{"formula": "Pd2Ag5", "sg": "C2/m", "case": "neutral Ag vacancy (site 3 of 3), 28-atom cell", "xc": "r2SCAN+SOC", "density of states within about 0.4 eV of the Fermi level [states/eV per atom]": 0.264}